Calculated properties

We ran r2SCAN on HSE06 geometries on H at an interstitial site (H_i) in C-type yttrium oxide (charge 0, spin 1/2, about C3 symmetry, nucleus: Y with 6 O at 2.27 to 2.29 Å, 4.38 Å from the atom with the most spin, mean of 3 alike) (remark: this charge is never the stable one; the isotropic part lacks core polarization) and found that its isotropic ⁸⁹Y hyperfine coupling a is -3.45 MHz and its axial ⁸⁹Y hyperfine coupling b (A∥ = a + 2b) is -0.51 MHz. When interstitial Y in diamond cubic Si (Fd-3m) (charge +2, spin 1/2, about C3v symmetry, nucleus: Y with 10 Si at 2.55 to 2.87 Å, part of the defect and with the most spin) is calculated with PBEsol on HSE06 geometries (remark: hardly checked against measurements for such a metal; the orbital term is left out, and may be large; the isotropic part lacks core polarization), the isotropic ⁸⁹Y hyperfine coupling a is -0.03 MHz and the axial ⁸⁹Y hyperfine coupling b (A∥ = a + 2b) is -1.38 MHz. When Y on Si's site in β-Si3N4 (P63/m) (charge -2, spin 1/2, about Cs symmetry, nucleus: Y with 5 N at 2.11 to 2.75 Å, part of the defect and with the most spin) is calculated with HSE06 (remark: hardly checked against measurements for such a metal; this charge is never the stable one; the orbital term is left out, and may be large; the isotropic part lacks core polarization), the isotropic ⁸⁹Y hyperfine coupling a is -18.8 MHz and the axial ⁸⁹Y hyperfine coupling b (A∥ = a + 2b) is -6.36 MHz. We ran HSE06 on Y incorporated on the Hf sublattice (YHf) in monoclinic hafnium oxide (charge 0, spin 1/2, about C1 symmetry, nucleus: Y with 7 O at 2.16 to 2.37 Å, part of the defect, 2.37 Å from the atom with the most spin) (remark: a lower, rearranged state exists; the isotropic part lacks core polarization) and found that its isotropic ⁸⁹Y hyperfine coupling a is 2.83 MHz and its axial ⁸⁹Y hyperfine coupling b (A∥ = a + 2b) is -0.14 MHz. When Y incorporated on the Si sublattice (YSi) in low quartz (silica) (charge 0, spin 1/2, about C1 symmetry, nucleus: Y with 6 O at 2.02 to 2.88 Å, part of the defect, 2.59 Å from the atom with the most spin) is calculated with DD-PBE0 on HSE06 geometries (remark: the isotropic part lacks core polarization), the isotropic ⁸⁹Y hyperfine coupling a is 3.13 MHz and the axial ⁸⁹Y hyperfine coupling b (A∥ = a + 2b) is -0.02 MHz.